compound	space group	system	functional	remark	result	measured
orthorhombic ordered In1.5Al0.5NAs	Pmm2, No. 25	-	DFT-LDA	-	electronic density of states near the Fermi level (within about 0.2 eV) 0.170 states/eV per atom	-
orthorhombic SbNO	I212121, No. 24	-1.5% uniaxial strain along [001]	HSE06 hybrid DFT	-	V/N 20.5 Å³/atom	-
cubic Li3GaN2	Ia-3, No. 206	-2% biaxial strain in the (110) plane	DFT (PBEsol)	-	theoretical min. direct gap 2.514 eV	unstrained Li3GaN2 (cubic, Ia-3): band gap = 4.15 eV
orthorhombic ordered PbS0.25Se0.25Te0.5	Imma, No. 74	Imma order with 62% unlike pairs	HSE06 hybrid DFT	-	density 7.901 g cm⁻³; average nearest-neighbour interatomic distance 3.121 Å; unit cell dimension a 8.924 Å; unit-cell edge length b 12.62 Å; c-axis lattice parameter 8.925 Å	-
orthorhombic MnBAsO	Pmc21, No. 26	at 3 GPa	DFT (PBEsol)	-	d_max from B to its first coordination shell 1.384 Å; dilatation ΔV/V -4.644 %	-
tetragonal PbHgZnTe3	I4mm, No. 107	-	OFR2	doubtful: it includes the strain energy of another functional's geometry	formation energy per atom -0.17 eV per atom	-
cubic SrCaOsH6	F-43m, No. 216	-	MGGAC	-	theoretical band gap 3.28 eV	-
tetragonal Mo4Zr	I4/m, No. 87	on the lattice of Ta4Zr	SG4	-	electronic density of states near the Fermi level (within about 0.2 eV) 0.653 states/eV per atom	-
Magnéli phase V9O17	-	-	DFT (PBEsol)	-	total magnetic moment per atom 0.42 μB per atom	-
cubic SnS	Pm-3m, No. 221	-	r2SCAN meta-GGA	-	electronic density of states near the Fermi level (within about 0.2 eV) 0.468 states/eV per atom; mean Fermi velocity ⟨vF⟩ 5.813 10⁵ m/s	-
monoclinic C8H6Se2	P21/c, No. 14	-	PBEsol+D3(BJ)	doubtful: it includes the strain energy of another functional's geometry	formation energy per atom 0.17 eV per atom	-
InSe	-	two-dimensional crystal	PBE0@PBE	-	theoretical band gap 2.86 eV	-
monoclinic KAg2AuS2	C2/c, No. 15	-	r2SCAN meta-GGA	-	density 5.286 g cm⁻³; average nearest-neighbour interatomic distance 2.547 Å; unit cell dimension a 9.988 Å; unit-cell edge length b 5.917 Å; c-axis lattice parameter 10.97 Å; angle between the a and c axes of the conventional cell 90.70 degrees	-
tetragonal CeCu2Si2	I4/mmm, No. 139	at 12 GPa	PBEsol+D3(BJ)	-	electronic density of states near the Fermi level (within about 0.2 eV) 0.847 states/eV per atom	-
orthorhombic Ca2LaPt2PdSn3	Amm2, No. 38	-	optPBE-vdW	-	V/N 23.4 Å³/atom	-
oxide argyrodite Li6PO5Br	-	+1.5% biaxial strain in the (001) plane, other dimensions held	TASK	-	theoretical band gap 8.05 eV	-